Simulation summary

According to r²SCAN, a Te-on-Se substitution (TeSe) (3-fold site) in La1 Se8 Zr4 in R-3m, no. 166 (1 in every 16 substituted) has a lattice constant a of 7.618 Å, a lattice constant c of 21.20 Å, a mean distance from the doped site to its 3 nearest neighbours of 2.907 Å and a change in volume per atom of 0.463 %.
According to HSE, a Se-on-S substitution (SeS) (site 2 of 3) in wurtzite-stannite CZGeS in Pmn21, no. 31 (1 in every 16 substituted) has a lattice constant a of 7.479 Å, a lattice constant b of 6.563 Å, a lattice constant c of 6.233 Å, a mean distance from the doped site to its 4 nearest neighbours of 2.405 Å and a change in volume per atom of 0.989 %.